Simulation summary

[DFT-PBEsol] chalcopyrite copper gallium disulfide, substitutional Au on the Ga site, 12.5% Au (remark: doubtful): net spin magnetic moment per cell = 0.478 μB, largest atomic spin magnetic moment = 0.038 μB
[rVV10] Pt3 S3 Se5 Ti1 (No. 8), substitutional Te on the Se site (site 5 of 5), 1 in 10 (remark: doubtful: it relaxed to a cell whose proportions differ from the given one's by over 8%): substitution energy = 0.22 eV
[N12] Cr4 V3 (No. 148): density of states within about 0.4 eV of the Fermi energy = 0.906 states/eV per atom
[hybrid DFT (HSE06)] Ga1 In1 Te3 (No. 5), (100) facet, 12.8 Å film: avg. NN distance rNN = 2.666 Å, film thickness (nucleus to nucleus) = 12.39 Å, minimum interatomic distance = 2.555 Å
[DFT (r2SCAN)] Ni1 S1 Se1, substitutional N on the S site in a sheet, 12.5% N: density of states within about 0.4 eV of the Fermi energy = 0.491 states/eV per atom
[MACE-MPA-0 (machine-learned potential)] inverse Heusler Fe2CoGe: lowest zone-center optical phonon frequency (negative if imaginary) = 204.7 cm⁻¹
[DFT (r2SCAN)] MgTi4O8 (F-43m), (001) surface, 12.6 Å film (remark: doubtful: the k-mesh, or the interpolation on it, may be too coarse): workfunction = 3.22 eV
[vdW-DF3-opt2] Cs2 F6 Tc1 (No. 164), (11-20) facet, 12.4 Å film (remark: doubtful: it includes the strain energy of another functional's geometry): γ_surf = 0.38 J/m²